Within DFT-PBEsol, the band of the bend of OH bonded to three Al (the 2nd highest in wavenumber of 4 such; one mode per cell) at the reacting site after the step O-H* + SiMe3(NMe2) → O-SiMe3* + HNMe2 on hydroxylated α-Al2O3(1-102) (4.1 terminal OH/nm², 4.1 bridging OH/nm²) (1.2 nm² cell) (remark: not checked against measurements; the product may have lower forms) is found to have an IIR per cell (E ⊥ surface) of 1.1 km/mol.

The band of the O-H stretch of OH bonded to Si (3 modes per cell) at the reacting site after the step O-H* + HfCl4 → O-HfCl3* + HCl on OH-modified Si(111) with one Si–OH bond at every surface Si atom (1.2 nm² cell) was studied in rev-vdW-DF2 (remark: not checked against measurements; an idealized termination; the product may have lower forms), where its IIR per cell (E ⊥ surface) equals 42 km/mol.

Within DFT-PBEsol, the band of the rock of CH2 bonded to two C (the highest in wavenumber of 5 such; one mode per cell) at the reacting site after the step O-H* + Ir(EtCp)(cod) → O-Ir(cod)* + EtCpH (cod = 1,5-cyclooctadiene) on α-cristobalite SiO2(101) with a single-silanol density of 4.9 nm⁻² (1.6 nm² cell) (remark: not checked against measurements; another conformer than in r2SCAN+rVV10; the product may have lower forms) is found to have an IIR per cell (E ⊥ surface) of 9.2 km/mol.

The band of the antisymmetric N-H stretch of NH2 bonded to Si (one mode per cell) at the reacting site after the step N-H* + Hf(NMe2)4 → N-Hf(NMe2)3* + HNMe2 on β-Si3N4(10-10) with 4.5 NH2 and 4.5 NH per nm² (1.3 nm² cell) was studied in DFT-PBEsol (remark: not checked against measurements; the product may have lower forms), where its IIR per cell (E ⊥ surface) equals 0.5 km/mol.

Within rev-vdW-DF2, the band of the up-and-down vibration of H bonded to three Mo (mixed with the in-plane vibration of H bonded to three Mo; one mode per cell) at the reacting site after the step OH* → O* + H* (earlier: OH is adsorbed alone) on bare Mo(110) surface (1.1 nm² cell) (remark: not checked against measurements; the product may have lower forms) is found to have an IIR per cell (E ⊥ surface) of 0.8 km/mol.

The band of the C-H stretch of CH bonded to two C and Co (5 modes per cell) at the reacting site after the step CoCp(CO)2 → Co(C5H5)(CO)* + CO* on bare Ir(111) surface (1.0 nm² cell) was studied in r2SCAN+rVV10 (remark: not checked against measurements; the product may have lower forms), where its IIR per cell (E ⊥ surface) equals 0.3 km/mol.

The band of the torsion of OH bonded to Ga (one mode per cell) at the reacting site before the step O-H* + TiCl4 → O-TiCl3* + HCl on amorphous InGaZnO4 with 6.9 OH per nm² (1.2 nm² cell) was studied in r2SCAN+rVV10 (remark: not checked against measurements; one small patch, and a learned potential made the glass), where its IIR per cell (E ⊥ surface) equals 17 km/mol.

The band of the bend of OH bonded to Hf (one mode per cell) at the reacting site before the step O-H* + MoOCl4 → O-MoOCl3* + HCl on hydroxylated monoclinic HfO2(-111) with terminal and bridging OH densities of 2.3 and 2.3 nm⁻² respectively (1.3 nm² cell) was studied in rev-vdW-DF2 (remark: not checked against measurements; other bonds also changed, which the equation doesn't show), where its IIR per cell (E ⊥ surface) equals 21 km/mol.

The band of the skeletal bend at N bonded to two Al and two C (mixed with the symmetric Al-N stretch of N bonded to two Al and two C; one mode per cell) at the reacting site before the step SiMe3* → SiMe2* + Me* (earlier: SiMe3(NMe2) dissociates at its bond to NMe2) on bare Al(111) surface (1.1 nm² cell) was studied in rev-vdW-DF2 (remark: not checked against measurements), where its IIR per cell (E ⊥ surface) equals 4.2 km/mol.